First-principles data

crystal	symmetry	theory	N(E) within ~0.4 eV of EF [states/eV per atom]	spin polarization P close to the Fermi level [%]	maximum site-projected spin moment [Bohr magnetons]
Ca₂Co₄Ge₃P	P4mm	r2SCAN meta-GGA	0.488	14.13	0.546